DFT results

Within r2SCAN with HSE06 band edges, the Zn vacancy in Zn4SeS3 (#215) (remark: further charges may be stable) is found to have an emission width at 300 K (electron capture at charge -1) of 0.35 eV.